| crystal | space group | functional | result |
|---|---|---|---|
| orthorhombic LaSrSi2 | Pmc21 | MACE-MPA-0 (machine-learned potential) | VRH shear modulus G 36.07 GPa; modulus of elasticity (Hill average) 88.16 GPa; Poisson's ratio from the Hill-averaged bulk and shear moduli 0.222; vL (polycrystal) 4.754 km/s; shear sound speed (polycrystalline) 2.842 km/s; Debye temperature from elastic wave velocities 314.9 K |
| cubic BiTaCs2O6 | Fm-3m | MACE-MPA-0 (machine-learned potential) | VRH shear modulus G 55.83 GPa; modulus of elasticity (Hill average) 120.3 GPa; single-crystal elastic constant C11 111.2 GPa; single-crystal elastic constant C12 15.49 GPa; single-crystal elastic constant C44 61.89 GPa; Poisson's ratio from the Hill-averaged bulk and shear moduli 0.077 |
| trigonal Zn3Ca2 | P-3m1 | PET-OMat-S (machine-learned potential) | VRH shear modulus G 16.09 GPa; modulus of elasticity (Hill average) 40.28 GPa; single-crystal elastic constant C11 66.74 GPa; single-crystal elastic constant C12 25.43 GPa; single-crystal elastic constant C13 14.33 GPa; single-crystal elastic constant C33 28.39 GPa |
| HfZrZnGa | I-4m2 | PET-OMAD-S (machine-learned potential) | VRH shear modulus G 48.19 GPa; modulus of elasticity (Hill average) 126.4 GPa; single-crystal elastic constant C11 167.1 GPa; single-crystal elastic constant C12 64.26 GPa; single-crystal elastic constant C13 96.90 GPa; single-crystal elastic constant C33 156.2 GPa |